Simulation summary

The neutral Ca self-interstitial in Ca3 Sn1 in P6_3/m (supercell size: 24 atoms, chemical potential limit: Ca-rich) was studied in hybrid DFT (HSE06) (remark: doubtful: it includes the strain energy of another functional's geometry), where its defect formation energy equals 3.7 eV. A neutral vacant La site in Ga1 La1 N1 Pd1 in P4/nmm (32-atom supercell, referenced to the pure elements) was studied in TM (remark: doubtful: it includes the strain energy of another functional's geometry), where its defect formation energy equals 4.8 eV. A neutral vacant Ca site (site 1 of 4) in Ca6 Pt1 Rh1 in Amm2 (24-atom supercell, referenced to the pure elements) was studied in hybrid DFT (HSE06) (remark: doubtful: it includes the strain energy of another functional's geometry), where its defect formation energy equals 1.9 eV. A neutral vacant La site (site 5 of 5) in In1 La14 Sn1 in P4/mmm (32-atom supercell, referenced to the pure elements) was studied in hybrid DFT (HSE06) (remark: doubtful: it includes the strain energy of another functional's geometry), where its defect formation energy equals 1.2 eV. A neutral vacant Zr site in Au1 Co4 Zr1 in F-43m (24-atom supercell, referenced to the pure elements) was studied in DFT-PBEsol, where its defect formation energy equals 4.9 eV. A neutral H interstitial in BaSr3Zn2 in C2/m (36-atom cell, from the pure elements) was studied in PET-MAD-S 1.6 (machine-learned potential), where its defect formation energy equals -0.8 eV. A neutral vacant Ga site (site 1 of 5) in Al1 Ga5 N6 in Pm (24-atom supercell, referenced to the pure elements) was studied in DFT (r2SCAN), where its defect formation energy equals 7.2 eV. A neutral H interstitial in Cu6 In1 Si1 in Pmm2 (32-atom supercell, referenced to the pure elements) was studied in DFT-PBEsol, where its defect formation energy equals 0.6 eV. The neutral Pt self-interstitial in Pt1 Se1 Te1 in P3m1 (45-atom supercell, referenced to the pure elements) was studied in PET-OMat-S (machine-learned potential) (remark: doubtful: it includes the strain energy of another functional's geometry), where its defect formation energy equals 1.2 eV. A neutral vacant Sr site in Au7 Sr2 Zn1 in P-4m2 (30-atom supercell, referenced to the pure elements) was studied in DFT (r2SCAN), where its defect formation energy equals 3.6 eV. Within hybrid DFT (HSE06), a neutral vacant Sn site (site 3 of 4) in ordered Si0.5Ge0.1Sn0.4 in Imm2 (30-atom supercell, referenced to the pure elements) (remark: doubtful: it includes the strain energy of another functional's geometry) is found to have a defect formation energy of 3.7 eV. Within hybrid DFT (HSE06), a neutral vacant Sr site (16-fold site) in P2 Pd5 Sr2 in P4/mmm (36-atom supercell, referenced to the pure elements) (remark: doubtful: it includes the strain energy of another functional's geometry) is found to have a defect formation energy of 3.6 eV. Within DFT (r2SCAN), a neutral B-on-N antisite defect (next to 1 B) in Al6 B1 Ga1 N8 in F-43m (32-atom supercell, referenced to the pure elements) is found to have a defect formation energy of 5.8 eV. Within PET-OMat-S (machine-learned potential), a neutral Hf-on-Rh antisite in HfRh2Ga in P4/mmm (32-atom cell, from the pure elements) is found to have a defect formation energy of 2.5 eV. A neutral Cu-on-As antisite in SrCuAs in I41md (54-atom cell, from the pure elements) was studied in PET-OMat-S (machine-learned potential), where its defect formation energy equals 2.7 eV. A neutral vacant W site (next to 6 Ta and 2 Ti) in Ta5 Ti1 W6 in C2/m (24-atom supercell, referenced to the pure elements) was studied in DFT-PBEsol, where its defect formation energy equals 3.2 eV.